Computed values

* monoclinic lead lanthanum fluoride (Pb2LaF7) (space group Cm), element: F, temperature: 800, vacancies: 0: PET-MAD corrected by r2SCAN, by classical dynamics (remark: the mean slope of a curved Arrhenius plot, from simulated cells that differ widely) Arrhenius activation energy of fluorine diffusivity in the pristine bulk crystal from MD simulations using a DFT-corrected machine-learning potential 0.37 eV
* Sr2SnF6 (space group C2/m): PET-MAD corrected by r2SCAN+rVV10, by classical dynamics (remark: the mean slope of a curved Arrhenius plot) Arrhenius activation energy of fluorine diffusivity in the pristine bulk crystal from MD simulations using a DFT-corrected machine-learning potential 0.33 eV